At the GGA-PBEsol level, trigonal Ba2SrFe2SnO9 (P-3m1) (remark: doubtful: the cell and its end members may not have kept one structure) shows a formation energy referenced to the P-3m1 phases of Sr3Fe2SnO9 and Ba3Fe2SnO9 of 0.944 meV per atom.